Simulation summary

According to r2SCAN+rVV10, TlLuMnSe3 [Cmcm, #63] has an average QTAIM charge of Tl of 0.62 e, an average QTAIM charge of Lu of 1.89 e, an average QTAIM charge of Mn of 1.01 e and an average QTAIM charge of Se of -1.17 e.
According to r2SCAN meta-GGA, Ba4AuZn3 [Pmm2, #25] has a C11 of 32.7 GPa, a C12 of 24.8 GPa, a C13 of 17.3 GPa, a C22 of 32.0 GPa, a C23 of 19.3 GPa and a C33 of 30.1 GPa.